{"compound": "2H-MoTe2 (P63/mmc) with a substitutional N_Te density of 5.4×10²⁰ cm⁻³ (2.08% of the Te sublattice)", "system": "bulk layered crystal, periodic array of neutral dopants, at the undoped r2SCAN+rVV10 lattice, no spin-orbit coupling", "method": "r2SCAN on r2SCAN+rVV10 geometries", "remark": "not checked against measurements; its carriers are neither clearly free nor bound", "energy of the conduction valley at K relative to the band edge in the undoped host [eV]": 0.139, "variation with doping of Ec,K − E_CBM [eV]": -0.111, "K valley depth below the valence band maximum (undoped host) [eV]": 0.071}
{"compound": "2H-MoS2 (P63/mmc) with 6.25% of the S atoms replaced by I (2.3×10²¹ cm⁻³)", "system": "bulk layered crystal, periodic array of neutral dopants, at the undoped r2SCAN+rVV10 lattice, no spin-orbit coupling", "method": "LAK on r2SCAN+rVV10 geometries", "remark": "not checked against measurements", "energy of the conduction valley at K relative to the band edge in the undoped host [eV]": 0.039, "variation with doping of Ec,K − E_CBM [eV]": 0.233}